{"compound": "Sb-doped 2H-WSe2 (P63/mmc) with 1% of Se sites substituted (3.2×10²⁰ cm⁻³)", "system": "layered bulk, neutral dopants in a periodic supercell, undoped r2SCAN+rVV10 lattice parameters, without SOC", "method": "LAK on r2SCAN+rVV10 geometries", "remark": "the same calculation in HSE06 missed its lab check", "calculated shift in band-gap energy when the undoped host is given as many holes, balanced by a uniform negative background charge [eV]": 0.001}
{"compound": "γ-InSe (R3m) with P on 3.12% of the Se sites (5.3×10²⁰ cm⁻³)", "system": "bulk layered crystal, periodic array of neutral dopants, site beside 3 In (in its layer's lower half, along z), at the undoped r2SCAN+rVV10 lattice, site symmetry 3m, no spin-orbit coupling", "method": "LAK on r2SCAN+rVV10 geometries", "remark": "the same calculation in HSE06 missed its lab check; another form is close in energy, and other methods may prefer it", "calculated shift in band-gap energy when the undoped host is given as many holes, balanced by a uniform negative background charge [eV]": 0.011, "blue shift of the absorption edge of the undoped host at the same hole concentration in jellium [eV]": 0.608, "Drude effective mass of the pure host with as many valence-band holes on a homogeneous negative background [m₀]": 0.562, "unscreened plasmon energy of the undoped host at matched hole density in a homogeneous neutralizing background [eV]": 1.14}
{"compound": "F-43m ZnSe with [Br_Se] = 1.4×10²¹ cm⁻³ (6.25% of Se sites)", "system": "periodic dopants in the neutral charge state, lattice vectors of the r2SCAN-relaxed undoped host, spin-orbit effects omitted", "method": "r²SCAN", "remark": "the same calculation in HSE06 missed its lab check", "calculated carrier-induced bandgap shift at matched electron density (undoped host, uniform neutralising background) [eV]": -0.029}
{"compound": "cubic SrTiO3 (Pm-3m) doped with Y on 6.25% of the Sr sites (1.0×10²¹ cm⁻³)", "system": "periodic dopants in the neutral charge state, lattice vectors of the r2SCAN-relaxed undoped host, spin-orbit effects omitted", "method": "TASK on r2SCAN geometries", "remark": "the same calculation in HSE06 missed its lab check; forms that distort the whole host were lower", "calculated carrier-induced bandgap shift at matched electron density (undoped host, uniform neutralising background) [eV]": 0.101, "optical mass m_opt with the donors replaced by host atoms and jellium at the same free-electron count [m₀]": 0.763, "Drude plasma frequency of the pristine host with the same electron concentration and a uniform compensating background [eV]": 1.38}
{"compound": "Si (Fd-3m) doped with 0.781 at.% substitutional In (3.9×10²⁰ cm⁻³)", "system": "periodic dopants in the neutral charge state, lattice vectors of the r2SCAN-relaxed undoped host, spin-orbit effects omitted", "method": "r²SCAN", "remark": "the same calculation in HSE06 missed its lab check", "calculated shift in band-gap energy when the undoped host is given as many holes, balanced by a uniform negative background charge [eV]": 0.008, "Drude effective mass of the pure host with as many valence-band holes on a homogeneous negative background [m₀]": 0.344, "unscreened plasmon energy of the undoped host at matched hole density in a homogeneous neutralizing background [eV]": 1.25}
{"compound": "2H-MoS2 (P63/mmc) with Nb on 3.12% of the Mo sites (5.8×10²⁰ cm⁻³)", "system": "bulk layered crystal, periodic array of neutral dopants, at the undoped r2SCAN+rVV10 lattice, no spin-orbit coupling", "method": "TASK on r2SCAN+rVV10 geometries", "remark": "the same calculation in HSE06 missed its lab check; the band edge that is followed isn't the host's outermost in this method", "calculated shift in band-gap energy when the undoped host is given as many holes, balanced by a uniform negative background charge [eV]": 0.005}
{"compound": "F-43m SiGe host with zinc incorporated at 3.12% of the silicon lattice positions (7.3×10²⁰ cm⁻³)", "system": "non-SOC calculation, ordered alloy host at its undoped r2SCAN lattice constants, periodic neutral impurity array", "method": "HSE06 on r2SCAN geometries", "remark": "this method missed its lab check", "calculated shift in band-gap energy when the undoped host is given as many holes, balanced by a uniform negative background charge [eV]": -0.012, "Drude effective mass of the pure host with as many valence-band holes on a homogeneous negative background [m₀]": 0.345, "unscreened plasmon energy of the undoped host at matched hole density in a homogeneous neutralizing background [eV]": 2.42}
{"compound": "yttrium-doped R3m InGaZnO4 with a dopant concentration of 1.4×10²¹ cm⁻³ (11.1% of the zinc sites)", "system": "Ga and Zn on separate crystal planes, periodically arranged neutral dopants, cell fixed to the undoped r2SCAN one, spin-orbit interaction omitted", "method": "HSE06 on r2SCAN geometries", "remark": "this method missed its lab check", "calculated carrier-induced bandgap shift at matched electron density (undoped host, uniform neutralising background) [eV]": -0.130, "increase in the absorption threshold energy on adding the same number of electrons to the undoped host in jellium [eV]": 1.257, "optical mass m_opt with the donors replaced by host atoms and jellium at the same free-electron count [m₀]": 0.443, "Drude plasma frequency of the pristine host with the same electron concentration and a uniform compensating background [eV]": 2.06}
{"compound": "tellurium-doped In2O3 (Ia-3) containing 9.5×10²⁰ cm⁻³ of substitutional Te_In (3.12% of that sublattice)", "system": "neutral dopants periodically arranged on sites of symmetry 3 with 6-fold oxygen coordination, undoped lattice constants from r2SCAN, SOC omitted", "method": "TASK on r2SCAN geometries", "remark": "the same calculation in HSE06 missed its lab check; another form is close in energy, and other methods may prefer it", "calculated carrier-induced bandgap shift at matched electron density (undoped host, uniform neutralising background) [eV]": -0.053, "increase in the absorption threshold energy on adding the same number of electrons to the undoped host in jellium [eV]": 1.084, "optical mass m_opt with the donors replaced by host atoms and jellium at the same free-electron count [m₀]": 0.395, "Drude plasma frequency of the pristine host with the same electron concentration and a uniform compensating background [eV]": 1.83}
{"compound": "F-43m AlP with [Sn_Al] = 1.5×10²¹ cm⁻³ (6.25% of Al sites)", "system": "periodic dopants in the neutral charge state, lattice vectors of the r2SCAN-relaxed undoped host, spin-orbit effects omitted", "method": "LAK on r2SCAN geometries", "remark": "the same calculation in HSE06 missed its lab check", "calculated carrier-induced bandgap shift at matched electron density (undoped host, uniform neutralising background) [eV]": -0.013, "optical mass m_opt with the donors replaced by host atoms and jellium at the same free-electron count [m₀]": 0.483, "Drude plasma frequency of the pristine host with the same electron concentration and a uniform compensating background [eV]": 2.08}
{"compound": "MgZnO2 (Pmc21) with Ce replacing 12.5% of the Mg atoms, i.e. 2.6×10²¹ Ce atoms per cm³", "system": "non-SOC calculation, ordered alloy host at its undoped r2SCAN lattice constants, periodic neutral impurity array", "method": "HSE06 on r2SCAN geometries", "remark": "this method missed its lab check", "calculated carrier-induced bandgap shift at matched electron density (undoped host, uniform neutralising background) [eV]": -0.304, "increase in the absorption threshold energy on adding the same number of electrons to the undoped host in jellium [eV]": 1.417, "optical mass m_opt with the donors replaced by host atoms and jellium at the same free-electron count [m₀]": 0.547, "Drude plasma frequency of the pristine host with the same electron concentration and a uniform compensating background [eV]": 2.58}
{"compound": "F-43m CdTe host with antimony incorporated at 3.12% of the tellurium lattice positions (4.5×10²⁰ cm⁻³)", "system": "non-SOC calculation, ordered array of charge-neutral dopants, undoped r2SCAN+rVV10 cell parameters", "method": "r²SCAN", "remark": "the same calculation in HSE06 missed its lab check", "calculated shift in band-gap energy when the undoped host is given as many holes, balanced by a uniform negative background charge [eV]": 0.014, "blue shift of the absorption edge of the undoped host at the same hole concentration in jellium [eV]": 0.261, "Drude effective mass of the pure host with as many valence-band holes on a homogeneous negative background [m₀]": 0.617, "unscreened plasmon energy of the undoped host at matched hole density in a homogeneous neutralizing background [eV]": 1.00}